Computed values

hybrid DFT (HSE06) predicts that a complex of nitrogen at the oxygen position and interstitial copper in baddeleyite-type hafnium(IV) oxide (remark: the host may rearrange around N_O–Cu_i(+6); N_O–Cu_i(+6) may not be converged; shallow levels aren't counted) has a highest stable charge state of 6 e.

hybrid DFT (HSE06) gives a complex of arsenic at the nitrogen position and interstitial beryllium in gallium mononitride (GaN) (remark: shallow levels aren't counted) a highest stable charge state of 2 e.

hybrid DFT (HSE06) predicts that a complex of a vacant carbon site and interstitial hydrogen in 4H-carborundum (remark: shallow levels aren't counted) has a highest stable charge state of 3 e and a minimum stable defect charge q of -1 e.

hybrid DFT (HSE06) predicts that a complex of magnesium at the zirconium position and interstitial fluorine in monoclinic zirconium(IV) oxide (remark: Mg_Zr–F_i(-1) can rearrange into a lower defect; Mg_Zr–F_i can rearrange into a lower defect; shallow levels aren't counted) has a highest stable charge state of -1 e.

hybrid DFT (HSE06) gives a complex of a vacant sulfur site and interstitial hydrogen in molybdenite (moly disulfide) [P6₃/mmc] (remark: shallow levels aren't counted) a highest stable charge state of 1 e and a minimum stable defect charge q of -1 e.

hybrid DFT (HSE06) gives a complex of sulfur at the oxygen position and interstitial potassium in quartz (silicon(IV) oxide) [P3₂21] (remark: S_O–K_i(+2) is lower with its parts further apart; shallow levels aren't counted) a highest stable charge state of 2 e.

hybrid DFT (HSE06) gives a complex of carbon at the nitrogen position and magnesium at the silicon position in β-trisilicon tetranitride (remark: C_N–Mg_Si(+3) can rearrange into a lower defect; C_N–Mg_Si can rearrange into a lower defect; shallow levels aren't counted) a highest stable charge state of 3 e.

hybrid DFT (HSE06) predicts that a complex of fluorine at the oxygen position and magnesium at the gallium position in β-gallium sesquioxide [C2/m] (remark: shallow levels aren't counted) has a highest stable charge state of 1 e and a minimum stable defect charge q of 0 e.